HSE06 ΔSCF on r²SCAN+rVV10 geometries run on clean monoclinic ZrO2(-111) slab, surface Zr atom (bonded to 5 O, and to 2 F of the adsorbate; 0.7 Å below the adsorbate-free surface's top heavy atom; one of 2 alike) beside reacted F2 (split into 2 × F (on Zr)), at a coverage of 0.75/nm² (remark: its lab check passed, but had no case like this; its calibration, in a metal, may not carry over; other products may be lower; less sure for a transition metal in a compound) finished: Zr 3d5/2 core-level binding energy (CLBE, from the surface's pre-adsorption vacuum level, aligned to one measured peak) = 187.35 eV